Calculated properties

Q: What does r2SCAN give for non-crystalline Co₀.₆₂Si₀.₁B₀.₂₈ (remark: a learned potential made the glass)?
A: The harmonic heat capacity at 100 K is 0.214 J/g·K, the harmonic heat capacity at 150 K is 0.325 J/g·K, the harmonic heat capacity at 200 K is 0.399 J/g·K, the harmonic heat capacity at 250 K is 0.449 J/g·K, the harmonic heat capacity at 300 K is 0.482 J/g·K and the harmonic heat capacity at 400 K is 0.522 J/g·K.

Q: What does r²SCAN+rVV10 give for glassy Ag₀.₁₅Sb₀.₂₁Te₀.₅₆Se₀.₀₈ (remark: a learned potential made the glass)?
A: The harmonic heat capacity at 100 K is 0.177 J/g·K, the harmonic heat capacity at 150 K is 0.193 J/g·K, the harmonic heat capacity at 200 K is 0.200 J/g·K, the harmonic heat capacity at 250 K is 0.203 J/g·K, the harmonic heat capacity at 300 K is 0.204 J/g·K and the harmonic heat capacity at 400 K is 0.206 J/g·K.

Q: What does r2SCAN give for non-crystalline Al–Cu–Fe (62.5 at.% Al, 25 at.% Cu and 12.5 at.% Fe) (remark: a learned potential made the glass; some cells are partly ordered)?
A: The harmonic heat capacity at 100 K is 0.309 J/g·K, the harmonic heat capacity at 150 K is 0.431 J/g·K, the harmonic heat capacity at 200 K is 0.500 J/g·K, the harmonic heat capacity at 250 K is 0.539 J/g·K, the harmonic heat capacity at 300 K is 0.564 J/g·K and the harmonic heat capacity at 400 K is 0.590 J/g·K.

Task: estimate the r²SCAN+rVV10 result for glassy Al₀.₅Ti₀.₅O₁.₇₅ (remark: a learned potential made the glass).
Answer: harmonic heat capacity at 500 K 0.896 J/g·K and harmonic heat capacity at 600 K 0.937 J/g·K